Simulation summary

Mg2CdZn5O8 in Cm, no. 8, +1% biaxial strain in the (001) plane, other dimensions held by MACE-MPA-0 (machine-learned potential) => energy relative to the unstrained cell 1.986 meV/atom, mean in-plane stress, positive in tension 2.413 GPa
WSTe in P-6m2, no. 187, +2.4% uniaxial strain along [11-20] by PBE+D3(BJ) => energy relative to the unstrained cell 6.081 meV/atom, uniaxial stress, positive in tension 4.004 GPa
brownmillerite Sr2In2O5, +0.8% uniaxial strain along [100] by MACE-MPA-0 (machine-learned potential) => energy relative to the unstrained cell 0.285 meV/atom, uniaxial stress, positive in tension 0.711 GPa
spinel cobalt chromite, -1.6% biaxial strain in the (001) plane by rigid-ion Morse (force field) => energy relative to the unstrained cell 4.014 meV/atom, mean in-plane stress, positive in tension -3.896 GPa